Relaxed structures from a DFT study of Ru at the coincidence interface of Rh(111) with two sheets of graphene

They can include metastable forms and reference structures, such as a clean host or a free molecule. Learned potentials proposed many of the starting structures, and made any amorphous part.

A slab (C64Rh91Ru), relaxed in r2SCAN+rVV10 with the first 45 atoms held:
156
Lattice="9.3746 2.3196 0 -6.6962 6.9589 0 0 0 32.23" pbc="T T F"
C -3.356 3.497 9.67
C 5.347 3.485 9.67
C 4 3.873 9.671
C 6.356 4.457 9.671
C 3.663 5.233 9.67
C 4.673 6.205 9.671
C 5.68 2.144 9.925
C 3.005 2.914 9.928
C 7.684 4.075 9.928
C -2.361 4.456 9.925
C 2.336 5.615 9.925
C 4.34 7.546 9.928
C 4.676 1.186 10.109
C 3.344 1.572 10.128
C 7.012 1.767 10.12
C -0.698 2.72 10.128
C 8.012 2.727 10.109
C 1.674 3.304 10.109
C -1.03 4.066 10.109
C 1.343 4.65 10.12
C -2.7 5.798 10.12
C -4.032 6.185 10.109
C 2.008 6.963 10.109
C 3.008 7.923 10.128
C 2.346 0.584 10.385
C 0.992 0.979 10.434
C 0.657 2.349 10.385
C 9.347 2.323 10.385
C -0.012 5.023 10.369
C -0.347 6.391 10.406
C -1.7 6.785 10.369
C 0.67 7.366 10.369
Rh 0.968 2.531 12.643
Rh 9.034 2.502 12.643
Rh -0.329 4.842 12.638
Rh -4.348 7.182 12.643
Rh -1.699 7.15 12.638
Rh 0.985 7.182 12.638
Rh -1.703 2.513 12.715
Rh 3.668 2.546 12.715
Rh 6.334 2.536 12.712
Rh -3.027 4.827 12.712
Rh 5.01 4.845 12.739
Rh 2.348 4.853 12.712
Rh 3.69 7.157 12.715
Ru 6.49 4.441 4.933
C 3.723 5.241 6.522
C 4.397 2.517 6.591
C 3.067 2.914 6.594
C -3.294 3.508 6.604
C 5.405 3.488 6.601
C 2.732 4.27 6.57
C 1.396 4.656 6.649
C -3.63 4.866 6.596
C 5.068 4.852 6.558
C -4.967 5.239 6.599
C 3.401 6.59 6.574
C 0.059 0.015 6.703
C 2.4 0.597 6.677
C 4.741 1.175 6.659
C -0.264 1.365 6.715
C -1.609 1.754 6.703
C 2.066 1.95 6.668
C 0.729 2.336 6.7
C -1.946 3.118 6.676
C 6.754 3.099 6.677
C 0.394 3.691 6.692
C -0.937 4.087 6.69
C -1.282 5.431 6.696
C -2.623 5.818 6.662
C 1.061 6.009 6.679
C -0.279 6.396 6.715
C -5.301 6.588 6.671
C 2.066 6.975 6.652
C -2.957 7.169 6.671
C -0.613 7.746 6.695
C 1.732 8.325 6.695
C 0.395 8.7 6.691
Rh 5.012 1.739 14.85
Rh -1.675 4.08 14.85
Rh 0.987 4.06 14.84
Rh -3.033 6.403 14.84
Rh -0.346 6.392 14.841
Rh 2.319 6.397 14.85
Rh 1.006 8.713 14.84
Rh -0.337 1.749 14.86
Rh 2.325 1.746 14.86
Rh 3.661 4.064 14.859
Rh 6.361 4.068 14.859
Rh -5.705 6.401 14.86
Rh 5.008 6.404 14.859
Rh 0.992 0.98 17.024
Rh 3.676 0.979 17.02
Rh -3.028 3.3 17.02
Rh -0.35 3.305 17.02
Rh 2.332 3.3 17.023
Rh 5.011 3.301 17.02
Rh 7.687 3.3 17.023
Rh -4.365 5.617 17.023
Rh -1.687 5.619 17.014
Rh 0.992 5.618 17.014
Rh 3.671 5.617 17.02
Rh -0.347 7.939 17.014
Rh 2.327 7.934 17.02
Rh -1.684 2.524 19.218
Rh 0.991 2.525 19.221
Rh 3.668 2.526 19.218
Rh 6.352 2.523 19.214
Rh 9.03 2.527 19.22
Rh -0.348 4.845 19.213
Rh 2.328 4.846 19.214
Rh 5.01 4.846 19.211
Rh -3.023 4.85 19.214
Rh -4.365 7.168 19.221
Rh -1.686 7.167 19.213
Rh 0.994 7.165 19.213
Rh 3.672 7.169 19.218
Rh -0.347 1.754 21.417
Rh 2.334 1.755 21.417
Rh 5.012 1.754 21.412
Rh -1.685 4.073 21.412
Rh 0.993 4.075 21.412
Rh 3.673 4.074 21.412
Rh 6.35 4.073 21.412
Rh -5.702 6.392 21.417
Rh -3.022 6.392 21.412
Rh -0.346 6.393 21.411
Rh 2.333 6.393 21.412
Rh 5.012 6.392 21.412
Rh 0.993 8.712 21.413
Rh 0.994 0.981 23.585
Rh 3.673 0.981 23.584
Rh -3.024 3.3 23.583
Rh -0.346 3.302 23.584
Rh 2.333 3.301 23.585
Rh 5.011 3.3 23.583
Rh 7.689 3.3 23.585
Rh -4.363 5.62 23.585
Rh -1.684 5.62 23.585
Rh 0.993 5.621 23.585
Rh 3.672 5.621 23.583
Rh -0.346 7.939 23.585
Rh 2.332 7.939 23.584
Rh -1.687 2.528 25.733
Rh 0.993 2.528 25.733
Rh 3.671 2.529 25.733
Rh 6.348 2.529 25.733
Rh 9.028 2.529 25.733
Rh -3.025 4.847 25.733
Rh -0.347 4.848 25.734
Rh 2.332 4.849 25.733
Rh 5.01 4.848 25.733
Rh -4.365 7.168 25.733
Rh -1.687 7.168 25.734
Rh 0.993 7.168 25.734
Rh 3.671 7.168 25.733

A slab (C64Rh91Ru), relaxed in r2SCAN+rVV10 with the first 45 atoms held:
156
Lattice="9.3746 2.3196 0 -6.6962 6.9589 0 0 0 32.23" pbc="T T F"
C -3.356 3.497 9.67
C 5.347 3.485 9.67
C 4 3.873 9.671
C 6.356 4.457 9.671
C 3.663 5.233 9.67
C 4.673 6.205 9.671
C 5.68 2.144 9.925
C 3.005 2.914 9.928
C 7.684 4.075 9.928
C -2.361 4.456 9.925
C 2.336 5.615 9.925
C 4.34 7.546 9.928
C 4.676 1.186 10.109
C 3.344 1.572 10.128
C 7.012 1.767 10.12
C -0.698 2.72 10.128
C 8.012 2.727 10.109
C 1.674 3.304 10.109
C -1.03 4.066 10.109
C 1.343 4.65 10.12
C -2.7 5.798 10.12
C -4.032 6.185 10.109
C 2.008 6.963 10.109
C 3.008 7.923 10.128
C 2.346 0.584 10.385
C 0.992 0.979 10.434
C 0.657 2.349 10.385
C 9.347 2.323 10.385
C -0.012 5.023 10.369
C -0.347 6.391 10.406
C -1.7 6.785 10.369
C 0.67 7.366 10.369
Rh 0.968 2.531 12.643
Rh 9.034 2.502 12.643
Rh -0.329 4.842 12.638
Rh -4.348 7.182 12.643
Rh -1.699 7.15 12.638
Rh 0.985 7.182 12.638
Rh -1.703 2.513 12.715
Rh 3.668 2.546 12.715
Rh 6.334 2.536 12.712
Rh -3.027 4.827 12.712
Rh 5.01 4.845 12.739
Rh 2.348 4.853 12.712
Rh 3.69 7.157 12.715
Ru 5.681 2.023 5.012
C 4.983 4.838 6.5
C 3.646 5.212 6.532
C 5.991 5.793 6.527
C 2.961 2.894 6.628
C -2.042 3.086 6.587
C 5.318 3.481 6.598
C 7.677 4.061 6.624
C 2.64 4.244 6.593
C -3.718 4.824 6.588
C 3.311 6.563 6.592
C 4.317 7.53 6.613
C -0.369 1.346 6.69
C 1.97 1.925 6.692
C 0.634 2.31 6.691
C 4.304 2.507 6.668
C 6.669 3.092 6.667
C 0.299 3.663 6.684
C -1.041 4.05 6.664
C 1.304 4.63 6.668
C -1.375 5.4 6.71
C -2.717 5.786 6.682
C 0.97 5.98 6.714
C -5.393 6.563 6.691
C 1.977 6.948 6.687
C -3.061 7.131 6.722
C -4.391 7.528 6.71
C 1.654 8.298 6.724
C 2.645 9.269 6.71
C -0.367 6.353 6.762
C -0.703 7.713 6.788
C -2.054 8.103 6.757
C 0.31 8.688 6.758
Rh 5.012 1.739 14.85
Rh -1.675 4.08 14.85
Rh 0.987 4.06 14.84
Rh -3.033 6.403 14.84
Rh -0.346 6.392 14.841
Rh 2.319 6.397 14.85
Rh 1.006 8.713 14.84
Rh -0.337 1.749 14.86
Rh 2.325 1.746 14.86
Rh 3.661 4.064 14.859
Rh 6.361 4.068 14.859
Rh -5.705 6.401 14.86
Rh 5.008 6.404 14.859
Rh 0.992 0.98 17.025
Rh 3.676 0.979 17.02
Rh -3.028 3.3 17.02
Rh -0.35 3.305 17.02
Rh 2.332 3.3 17.023
Rh 5.011 3.301 17.021
Rh 7.687 3.3 17.023
Rh -4.365 5.617 17.023
Rh -1.687 5.619 17.014
Rh 0.992 5.618 17.014
Rh 3.671 5.617 17.02
Rh -0.347 7.939 17.014
Rh 2.327 7.934 17.02
Rh -1.684 2.524 19.218
Rh 0.991 2.525 19.221
Rh 3.668 2.526 19.218
Rh 6.352 2.523 19.214
Rh 9.031 2.527 19.22
Rh -0.348 4.845 19.213
Rh 2.328 4.846 19.213
Rh 5.01 4.846 19.211
Rh -3.023 4.85 19.214
Rh -4.365 7.168 19.221
Rh -1.686 7.167 19.213
Rh 0.994 7.165 19.213
Rh 3.672 7.169 19.218
Rh -0.347 1.754 21.417
Rh 2.334 1.755 21.417
Rh 5.012 1.754 21.412
Rh -1.685 4.073 21.412
Rh 0.994 4.075 21.412
Rh 3.673 4.074 21.412
Rh 6.35 4.073 21.412
Rh -5.702 6.392 21.417
Rh -3.022 6.392 21.412
Rh -0.345 6.393 21.411
Rh 2.333 6.393 21.412
Rh 5.012 6.392 21.412
Rh 0.993 8.711 21.412
Rh 0.994 0.981 23.585
Rh 3.673 0.981 23.584
Rh -3.024 3.3 23.583
Rh -0.346 3.302 23.584
Rh 2.333 3.301 23.585
Rh 5.011 3.3 23.583
Rh 7.689 3.3 23.585
Rh -4.363 5.62 23.585
Rh -1.684 5.62 23.585
Rh 0.993 5.621 23.585
Rh 3.672 5.621 23.583
Rh -0.346 7.939 23.585
Rh 2.332 7.939 23.584
Rh -1.686 2.528 25.733
Rh 0.993 2.529 25.733
Rh 3.671 2.529 25.733
Rh 6.349 2.529 25.733
Rh 9.028 2.529 25.733
Rh -3.025 4.847 25.733
Rh -0.347 4.848 25.734
Rh 2.332 4.849 25.733
Rh 5.01 4.848 25.733
Rh -4.365 7.168 25.733
Rh -1.687 7.168 25.734
Rh 0.993 7.168 25.734
Rh 3.672 7.168 25.733

A slab (C64Rh91), relaxed in r2SCAN+rVV10 with the first 45 atoms held:
155
Lattice="9.3746 2.3196 0 -6.6962 6.9589 0 0 0 32.23" pbc="T T F"
C -3.356 3.497 9.67
C 5.347 3.485 9.67
C 4 3.873 9.671
C 6.356 4.457 9.671
C 3.663 5.233 9.67
C 4.673 6.205 9.671
C 5.68 2.144 9.925
C 3.005 2.914 9.928
C 7.684 4.075 9.928
C -2.361 4.456 9.925
C 2.336 5.615 9.925
C 4.34 7.546 9.928
C 4.676 1.186 10.109
C 3.344 1.572 10.128
C 7.012 1.767 10.12
C -0.698 2.72 10.128
C 8.012 2.727 10.109
C 1.674 3.304 10.109
C -1.03 4.066 10.109
C 1.343 4.65 10.12
C -2.7 5.798 10.12
C -4.032 6.185 10.109
C 2.008 6.963 10.109
C 3.008 7.923 10.128
C 2.346 0.584 10.385
C 0.992 0.979 10.434
C 0.657 2.349 10.385
C 9.347 2.323 10.385
C -0.012 5.023 10.369
C -0.347 6.391 10.406
C -1.7 6.785 10.369
C 0.67 7.366 10.369
Rh 0.968 2.531 12.643
Rh 9.034 2.502 12.643
Rh -0.329 4.842 12.638
Rh -4.348 7.182 12.643
Rh -1.699 7.15 12.638
Rh 0.985 7.182 12.638
Rh -1.703 2.513 12.715
Rh 3.668 2.546 12.715
Rh 6.334 2.536 12.712
Rh -3.027 4.827 12.712
Rh 5.01 4.845 12.739
Rh 2.348 4.853 12.712
Rh 3.69 7.157 12.715
C -3.322 3.611 6.537
C 5.383 3.61 6.522
C 5.048 4.964 6.498
C 3.708 5.351 6.529
C 4.713 1.292 6.643
C -1.648 1.871 6.602
C 7.056 1.872 6.649
C 4.378 2.644 6.569
C 3.039 3.03 6.587
C -1.983 3.224 6.587
C 6.722 3.224 6.578
C 2.704 4.384 6.572
C 1.366 4.77 6.645
C -3.657 4.964 6.594
C -4.996 5.35 6.612
C 3.374 6.704 6.589
C 0.026 0.131 6.68
C 2.37 0.711 6.674
C -0.31 1.485 6.666
C 2.035 2.065 6.656
C 0.695 2.451 6.67
C 0.361 3.804 6.666
C -0.979 4.19 6.654
C -1.314 5.544 6.68
C -2.653 5.93 6.659
C 1.031 6.124 6.675
C -0.309 6.51 6.702
C -5.331 6.703 6.673
C 2.035 7.09 6.655
C -2.988 7.284 6.669
C -0.644 7.864 6.671
C 1.699 8.443 6.674
Rh 5.012 1.739 14.85
Rh -1.675 4.08 14.85
Rh 0.987 4.059 14.84
Rh -3.033 6.402 14.84
Rh -0.346 6.392 14.841
Rh 2.319 6.397 14.849
Rh 1.006 8.713 14.84
Rh -0.337 1.749 14.86
Rh 2.325 1.746 14.86
Rh 3.661 4.064 14.859
Rh 6.362 4.068 14.859
Rh -5.705 6.401 14.86
Rh 5.008 6.404 14.859
Rh 0.992 0.98 17.024
Rh 3.677 0.979 17.02
Rh -3.028 3.3 17.02
Rh -0.35 3.305 17.02
Rh 2.332 3.3 17.023
Rh 5.011 3.301 17.02
Rh 7.687 3.3 17.023
Rh -4.365 5.617 17.023
Rh -1.687 5.619 17.014
Rh 0.992 5.618 17.014
Rh 3.671 5.617 17.02
Rh -0.347 7.939 17.014
Rh 2.327 7.934 17.02
Rh -1.684 2.524 19.218
Rh 0.991 2.525 19.221
Rh 3.668 2.526 19.218
Rh 6.352 2.523 19.214
Rh 9.031 2.527 19.22
Rh -0.348 4.845 19.213
Rh 2.328 4.846 19.213
Rh 5.01 4.846 19.211
Rh -3.023 4.85 19.214
Rh -4.365 7.168 19.221
Rh -1.686 7.167 19.213
Rh 0.994 7.165 19.213
Rh 3.673 7.169 19.218
Rh -0.347 1.754 21.417
Rh 2.334 1.755 21.417
Rh 5.012 1.754 21.412
Rh -1.685 4.073 21.412
Rh 0.994 4.075 21.412
Rh 3.673 4.074 21.412
Rh 6.35 4.073 21.412
Rh -5.702 6.392 21.417
Rh -3.022 6.392 21.412
Rh -0.345 6.393 21.411
Rh 2.333 6.393 21.412
Rh 5.012 6.392 21.412
Rh 0.993 8.711 21.412
Rh 0.994 0.981 23.585
Rh 3.673 0.98 23.584
Rh -3.024 3.3 23.583
Rh -0.346 3.302 23.584
Rh 2.333 3.301 23.585
Rh 5.011 3.3 23.583
Rh 7.689 3.3 23.585
Rh -4.362 5.62 23.585
Rh -1.684 5.62 23.585
Rh 0.993 5.621 23.585
Rh 3.672 5.62 23.582
Rh -0.346 7.939 23.585
Rh 2.332 7.939 23.584
Rh -1.686 2.528 25.733
Rh 0.993 2.529 25.733
Rh 3.671 2.529 25.733
Rh 6.349 2.529 25.733
Rh 9.028 2.529 25.733
Rh -3.025 4.847 25.733
Rh -0.347 4.848 25.734
Rh 2.332 4.849 25.733
Rh 5.01 4.848 25.732
Rh -4.365 7.168 25.733
Rh -1.687 7.168 25.734
Rh 0.993 7.168 25.734
Rh 3.672 7.168 25.733

A slab (C64Rh91Ru), relaxed in r2SCAN+rVV10 with the first 45 atoms held:
156
Lattice="9.3746 2.3196 0 -6.6962 6.9589 0 0 0 32.23" pbc="T T F"
C -3.356 3.497 9.67
C 5.347 3.485 9.67
C 4 3.873 9.671
C 6.356 4.457 9.671
C 3.663 5.233 9.67
C 4.673 6.205 9.671
C 5.68 2.144 9.925
C 3.005 2.914 9.928
C 7.684 4.075 9.928
C -2.361 4.456 9.925
C 2.336 5.615 9.925
C 4.34 7.546 9.928
C 4.676 1.186 10.109
C 3.344 1.572 10.128
C 7.012 1.767 10.12
C -0.698 2.72 10.128
C 8.012 2.727 10.109
C 1.674 3.304 10.109
C -1.03 4.066 10.109
C 1.343 4.65 10.12
C -2.7 5.798 10.12
C -4.032 6.185 10.109
C 2.008 6.963 10.109
C 3.008 7.923 10.128
C 2.346 0.584 10.385
C 0.992 0.979 10.434
C 0.657 2.349 10.385
C 9.347 2.323 10.385
C -0.012 5.023 10.369
C -0.347 6.391 10.406
C -1.7 6.785 10.369
C 0.67 7.366 10.369
Rh 0.968 2.531 12.643
Rh 9.034 2.502 12.643
Rh -0.329 4.842 12.638
Rh -4.348 7.182 12.643
Rh -1.699 7.15 12.638
Rh 0.985 7.182 12.638
Rh -1.703 2.513 12.715
Rh 3.668 2.546 12.715
Rh 6.334 2.536 12.712
Rh -3.027 4.827 12.712
Rh 5.01 4.845 12.739
Rh 2.348 4.853 12.712
Rh 3.69 7.157 12.715
Ru 0.637 7.372 5.082
C -3.363 3.526 6.541
C 5.341 3.526 6.536
C 5.006 4.878 6.499
C 3.668 5.265 6.54
C -1.69 1.787 6.625
C 4.334 2.558 6.593
C 2.997 2.945 6.608
C -2.024 3.138 6.6
C 6.677 3.153 6.607
C 2.663 4.296 6.596
C -3.698 4.879 6.604
C -5.036 5.265 6.631
C 3.347 6.614 6.613
C -0.003 0.057 6.734
C 2.328 0.625 6.703
C 4.655 1.21 6.688
C -0.349 1.402 6.704
C 7.013 1.798 6.741
C 1.994 1.979 6.685
C 0.654 2.365 6.702
C 0.319 3.715 6.705
C -1.023 4.101 6.69
C 1.328 4.668 6.691
C -1.368 5.445 6.733
C -2.698 5.842 6.691
C -5.37 6.619 6.708
C 2.006 7.002 6.745
C -3.032 7.198 6.705
C 0.992 6.025 6.774
C -0.361 6.414 6.813
C -0.698 7.781 6.771
C 1.669 8.369 6.78
Rh 5.012 1.739 14.85
Rh -1.675 4.08 14.85
Rh 0.987 4.059 14.84
Rh -3.033 6.402 14.84
Rh -0.346 6.392 14.841
Rh 2.319 6.397 14.849
Rh 1.006 8.713 14.84
Rh -0.337 1.749 14.86
Rh 2.325 1.746 14.859
Rh 3.661 4.064 14.859
Rh 6.362 4.068 14.859
Rh -5.705 6.401 14.86
Rh 5.008 6.404 14.859
Rh 0.992 0.98 17.024
Rh 3.676 0.979 17.02
Rh -3.028 3.3 17.02
Rh -0.35 3.305 17.02
Rh 2.332 3.3 17.023
Rh 5.011 3.301 17.02
Rh 7.687 3.3 17.023
Rh -4.365 5.617 17.023
Rh -1.687 5.619 17.014
Rh 0.992 5.618 17.014
Rh 3.671 5.617 17.02
Rh -0.347 7.939 17.014
Rh 2.327 7.934 17.02
Rh -1.684 2.524 19.218
Rh 0.991 2.525 19.221
Rh 3.668 2.526 19.218
Rh 6.352 2.523 19.214
Rh 9.031 2.527 19.22
Rh -0.348 4.845 19.213
Rh 2.328 4.846 19.213
Rh 5.01 4.846 19.211
Rh -3.023 4.85 19.213
Rh -4.365 7.168 19.221
Rh -1.686 7.167 19.213
Rh 0.994 7.165 19.213
Rh 3.672 7.169 19.218
Rh -0.347 1.754 21.417
Rh 2.334 1.755 21.417
Rh 5.012 1.754 21.412
Rh -1.685 4.073 21.412
Rh 0.994 4.075 21.412
Rh 3.673 4.074 21.412
Rh 6.35 4.073 21.412
Rh -5.702 6.392 21.417
Rh -3.022 6.392 21.412
Rh -0.345 6.393 21.411
Rh 2.333 6.393 21.412
Rh 5.012 6.392 21.412
Rh 0.993 8.711 21.412
Rh 0.994 0.981 23.585
Rh 3.673 0.981 23.584
Rh -3.024 3.3 23.582
Rh -0.346 3.302 23.584
Rh 2.333 3.301 23.585
Rh 5.011 3.3 23.583
Rh 7.689 3.3 23.585
Rh -4.363 5.62 23.585
Rh -1.684 5.62 23.585
Rh 0.993 5.621 23.585
Rh 3.672 5.62 23.582
Rh -0.346 7.939 23.585
Rh 2.332 7.939 23.584
Rh -1.686 2.528 25.733
Rh 0.993 2.529 25.733
Rh 3.671 2.529 25.733
Rh 6.348 2.529 25.733
Rh 9.028 2.529 25.733
Rh -3.025 4.847 25.733
Rh -0.347 4.848 25.734
Rh 2.332 4.849 25.733
Rh 5.01 4.848 25.732
Rh -4.365 7.168 25.733
Rh -1.687 7.168 25.734
Rh 0.993 7.168 25.734
Rh 3.672 7.168 25.733

A slab (C64Rh91Ru), relaxed in r2SCAN+rVV10 with the first 45 atoms held:
156
Lattice="9.3746 2.3196 0 -6.6962 6.9589 0 0 0 32.23" pbc="T T F"
C -3.356 3.497 9.67
C 5.347 3.485 9.67
C 4 3.873 9.671
C 6.356 4.457 9.671
C 3.663 5.233 9.67
C 4.673 6.205 9.671
C 5.68 2.144 9.925
C 3.005 2.914 9.928
C 7.684 4.075 9.928
C -2.361 4.456 9.925
C 2.336 5.615 9.925
C 4.34 7.546 9.928
C 4.676 1.186 10.109
C 3.344 1.572 10.128
C 7.012 1.767 10.12
C -0.698 2.72 10.128
C 8.012 2.727 10.109
C 1.674 3.304 10.109
C -1.03 4.066 10.109
C 1.343 4.65 10.12
C -2.7 5.798 10.12
C -4.032 6.185 10.109
C 2.008 6.963 10.109
C 3.008 7.923 10.128
C 2.346 0.584 10.385
C 0.992 0.979 10.434
C 0.657 2.349 10.385
C 9.347 2.323 10.385
C -0.012 5.023 10.369
C -0.347 6.391 10.406
C -1.7 6.785 10.369
C 0.67 7.366 10.369
Rh 0.968 2.531 12.643
Rh 9.034 2.502 12.643
Rh -0.329 4.842 12.638
Rh -4.348 7.182 12.643
Rh -1.699 7.15 12.638
Rh 0.985 7.182 12.638
Rh -1.703 2.513 12.715
Rh 3.668 2.546 12.715
Rh 6.334 2.536 12.712
Rh -3.027 4.827 12.712
Rh 5.01 4.845 12.739
Rh 2.348 4.853 12.712
Rh 3.69 7.157 12.715
Ru 1.605 3.225 5.047
C 5.346 3.44 6.53
C 5.01 4.796 6.492
C 3.679 5.193 6.54
C 6.014 5.762 6.526
C 4.354 2.47 6.605
C -2.024 3.056 6.595
C 6.683 3.055 6.586
C 7.686 4.02 6.617
C -3.696 4.795 6.589
C 3.336 6.537 6.595
C 4.339 7.502 6.614
C -0.361 1.304 6.711
C 3.011 2.857 6.687
C -1.034 4.026 6.69
C 2.672 4.224 6.661
C -1.355 5.375 6.71
C -2.692 5.761 6.674
C 0.988 5.972 6.73
C -0.35 6.345 6.744
C -5.37 6.53 6.704
C 1.996 6.924 6.681
C -3.025 7.111 6.708
C -4.362 7.484 6.733
C -0.683 7.695 6.7
C -2.02 8.081 6.679
C 1.661 8.274 6.694
C 0.321 8.662 6.668
C 2.664 9.238 6.711
C 2.001 1.882 6.776
C 0.649 2.273 6.779
C 0.311 3.64 6.77
C 1.324 4.617 6.76
Rh 5.012 1.739 14.85
Rh -1.675 4.08 14.85
Rh 0.987 4.06 14.84
Rh -3.033 6.403 14.84
Rh -0.346 6.392 14.841
Rh 2.319 6.397 14.85
Rh 1.006 8.713 14.84
Rh -0.337 1.749 14.86
Rh 2.325 1.746 14.86
Rh 3.661 4.064 14.859
Rh 6.362 4.068 14.859
Rh -5.705 6.401 14.86
Rh 5.008 6.404 14.859
Rh 0.992 0.98 17.025
Rh 3.677 0.979 17.02
Rh -3.028 3.3 17.02
Rh -0.35 3.305 17.02
Rh 2.332 3.3 17.023
Rh 5.011 3.301 17.02
Rh 7.687 3.3 17.023
Rh -4.365 5.618 17.023
Rh -1.687 5.619 17.014
Rh 0.992 5.618 17.014
Rh 3.671 5.617 17.02
Rh -0.347 7.939 17.014
Rh 2.327 7.934 17.02
Rh -1.684 2.524 19.218
Rh 0.991 2.525 19.221
Rh 3.668 2.526 19.218
Rh 6.352 2.523 19.214
Rh 9.031 2.527 19.221
Rh -0.348 4.845 19.213
Rh 2.328 4.846 19.214
Rh 5.01 4.846 19.211
Rh -3.023 4.85 19.214
Rh -4.365 7.168 19.221
Rh -1.686 7.167 19.213
Rh 0.994 7.165 19.213
Rh 3.673 7.169 19.218
Rh -0.347 1.754 21.417
Rh 2.334 1.755 21.417
Rh 5.012 1.754 21.412
Rh -1.685 4.073 21.412
Rh 0.994 4.075 21.413
Rh 3.673 4.074 21.412
Rh 6.35 4.073 21.412
Rh -5.702 6.392 21.417
Rh -3.022 6.392 21.413
Rh -0.345 6.393 21.411
Rh 2.333 6.393 21.412
Rh 5.012 6.392 21.412
Rh 0.993 8.712 21.413
Rh 0.994 0.981 23.585
Rh 3.673 0.981 23.584
Rh -3.024 3.301 23.583
Rh -0.346 3.302 23.584
Rh 2.333 3.302 23.585
Rh 5.011 3.3 23.583
Rh 7.689 3.3 23.585
Rh -4.362 5.62 23.585
Rh -1.684 5.62 23.585
Rh 0.993 5.621 23.586
Rh 3.672 5.621 23.583
Rh -0.346 7.939 23.585
Rh 2.332 7.94 23.584
Rh -1.686 2.528 25.733
Rh 0.993 2.529 25.733
Rh 3.671 2.529 25.733
Rh 6.349 2.529 25.733
Rh 9.028 2.529 25.733
Rh -3.025 4.848 25.733
Rh -0.347 4.848 25.734
Rh 2.332 4.849 25.733
Rh 5.01 4.848 25.733
Rh -4.365 7.168 25.733
Rh -1.687 7.168 25.734
Rh 0.993 7.168 25.734
Rh 3.672 7.168 25.733

A slab (C64Rh91Ru, net moment 0.4 μB), relaxed in r2SCAN+rVV10 with the first 45 atoms held:
156
Lattice="9.3746 2.3196 0 -6.6962 6.9589 0 0 0 32.23" pbc="T T F"
C -3.356 3.497 9.67
C 5.347 3.485 9.67
C 4 3.873 9.671
C 6.356 4.457 9.671
C 3.663 5.233 9.67
C 4.673 6.205 9.671
C 5.68 2.144 9.925
C 3.005 2.914 9.928
C 7.684 4.075 9.928
C -2.361 4.456 9.925
C 2.336 5.615 9.925
C 4.34 7.546 9.928
C 4.676 1.186 10.109
C 3.344 1.572 10.128
C 7.012 1.767 10.12
C -0.698 2.72 10.128
C 8.012 2.727 10.109
C 1.674 3.304 10.109
C -1.03 4.066 10.109
C 1.343 4.65 10.12
C -2.7 5.798 10.12
C -4.032 6.185 10.109
C 2.008 6.963 10.109
C 3.008 7.923 10.128
C 2.346 0.584 10.385
C 0.992 0.979 10.434
C 0.657 2.349 10.385
C 9.347 2.323 10.385
C -0.012 5.023 10.369
C -0.347 6.391 10.406
C -1.7 6.785 10.369
C 0.67 7.366 10.369
Rh 0.968 2.531 12.643
Rh 9.034 2.502 12.643
Rh -0.329 4.842 12.638
Rh -4.348 7.182 12.643
Rh -1.699 7.15 12.638
Rh 0.985 7.182 12.638
Rh -1.703 2.513 12.715
Rh 3.668 2.546 12.715
Rh 6.334 2.536 12.712
Rh -3.027 4.827 12.712
Rh 5.01 4.845 12.739
Rh 2.348 4.853 12.712
Rh 3.69 7.157 12.715
Ru 0.667 7.337 4.932
C -3.334 3.485 6.541
C 5.369 3.486 6.541
C 5.036 4.838 6.506
C 3.698 5.223 6.538
C -1.662 1.747 6.622
C 4.362 2.518 6.601
C 3.025 2.903 6.624
C -1.996 3.098 6.602
C 6.705 3.113 6.592
C 2.692 4.253 6.599
C -3.669 4.837 6.6
C -5.006 5.222 6.619
C 3.376 6.573 6.588
C 0.024 0.015 6.7
C 2.356 0.585 6.709
C 4.684 1.169 6.674
C -0.32 1.36 6.697
C 7.041 1.756 6.664
C 2.022 1.938 6.698
C 0.683 2.323 6.71
C 0.349 3.674 6.701
C -0.995 4.061 6.679
C 1.357 4.627 6.671
C -1.338 5.405 6.699
C -2.668 5.8 6.678
C 1.021 5.984 6.693
C -0.33 6.375 6.724
C -5.341 6.578 6.695
C 2.033 6.96 6.661
C -3.004 7.158 6.702
C -0.669 7.74 6.696
C 1.696 8.325 6.689
Rh 5.012 1.739 14.85
Rh -1.675 4.08 14.85
Rh 0.987 4.059 14.84
Rh -3.033 6.403 14.84
Rh -0.346 6.392 14.841
Rh 2.319 6.397 14.849
Rh 1.006 8.713 14.84
Rh -0.337 1.749 14.86
Rh 2.325 1.746 14.86
Rh 3.661 4.064 14.859
Rh 6.362 4.068 14.859
Rh -5.705 6.401 14.86
Rh 5.008 6.404 14.859
Rh 0.992 0.98 17.025
Rh 3.677 0.979 17.02
Rh -3.028 3.3 17.02
Rh -0.35 3.305 17.02
Rh 2.332 3.3 17.023
Rh 5.011 3.301 17.02
Rh 7.687 3.3 17.023
Rh -4.365 5.617 17.023
Rh -1.687 5.619 17.014
Rh 0.992 5.618 17.014
Rh 3.671 5.617 17.02
Rh -0.347 7.939 17.014
Rh 2.327 7.934 17.02
Rh -1.684 2.524 19.218
Rh 0.991 2.525 19.221
Rh 3.668 2.526 19.218
Rh 6.352 2.523 19.214
Rh 9.031 2.527 19.22
Rh -0.348 4.845 19.213
Rh 2.328 4.846 19.213
Rh 5.01 4.846 19.211
Rh -3.023 4.85 19.214
Rh -4.365 7.168 19.221
Rh -1.686 7.167 19.213
Rh 0.994 7.165 19.213
Rh 3.672 7.169 19.218
Rh -0.347 1.754 21.417
Rh 2.334 1.755 21.417
Rh 5.012 1.754 21.412
Rh -1.685 4.073 21.412
Rh 0.994 4.075 21.412
Rh 3.673 4.074 21.412
Rh 6.35 4.073 21.412
Rh -5.702 6.392 21.417
Rh -3.022 6.392 21.412
Rh -0.345 6.393 21.411
Rh 2.333 6.393 21.412
Rh 5.012 6.392 21.412
Rh 0.993 8.711 21.412
Rh 0.994 0.981 23.585
Rh 3.673 0.98 23.584
Rh -3.024 3.3 23.583
Rh -0.346 3.302 23.584
Rh 2.333 3.301 23.585
Rh 5.011 3.3 23.583
Rh 7.689 3.3 23.585
Rh -4.363 5.62 23.585
Rh -1.684 5.62 23.585
Rh 0.993 5.621 23.586
Rh 3.672 5.62 23.583
Rh -0.346 7.939 23.585
Rh 2.332 7.939 23.584
Rh -1.686 2.528 25.734
Rh 0.993 2.529 25.733
Rh 3.671 2.529 25.733
Rh 6.349 2.529 25.733
Rh 9.028 2.529 25.733
Rh -3.025 4.847 25.733
Rh -0.347 4.848 25.734
Rh 2.332 4.849 25.733
Rh 5.01 4.848 25.733
Rh -4.365 7.168 25.733
Rh -1.687 7.168 25.734
Rh 0.993 7.168 25.734
Rh 3.672 7.168 25.733
